* bare, unpassivated (110) RuAl, surface Ru atom (bonded to 6 Al and 4 Ru, and to I of the adsorbate; 0.1 Å above the adsorbate-free surface's top heavy atom; one of 4 alike) beside intact adsorbed SiI4, at a coverage of 1.00/nm²: r²SCAN+rVV10 (remark: at best metastable, as a reacted form is lower) shortest Ru–Al bond 2.54 Å, longest Ru-Al bond distance 2.64 Å, d_min(Ru–Ru) 2.94 Å, upper end of the Ru–Ru bond-length range 3.03 Å, distance from surface Ru to the bonded I atom of the adsorbate 2.75 Å